Simulation summary

Q: What does r²SCAN give for O6Sr2TiW [C2/m]?
A: The volume is 12 Å³ per atom.

Task: estimate the PET-OMat-S (machine-learned potential) result for Co7Nb2 [C2/m] (at 15 GPa).
Answer: volume 11 Å³ per atom

Task: estimate the r2SCAN+D3(BJ) result for HfNbPtS6 [P3m1] (+1% uniaxial strain along [11-20]).
Answer: volume 20 Å³ per atom

Q: What does PBEsol give for Au4Zr [I4/m]?
A: The volume is 18 Å³ per atom.